RPBE-D3//r2SCAN+rVV10 run on WF6 on fluorinated r-GeO2(110) with terminal and bridging F densities of 5.6 and 5.6 nm⁻², not dissociated, surface concentration 0.93E14 cm-2 (remark: not checked against measurements; depends on the slab's thickness) finished: adsorption energy (negative if bound) = -0.26 eV
PBEsol ΔSCF on r2SCAN+rVV10 geometries run on pristine ruthenium (0001) substrate, C atom (bonded to 3 H and C) of intact adsorbed BuPO3H2, θ = 0.63 nm⁻² (remark: its lab check passed, but had no case like this) finished: EB(C 1s) (EF = 0, calibrated to one experimental line) = 284.14 eV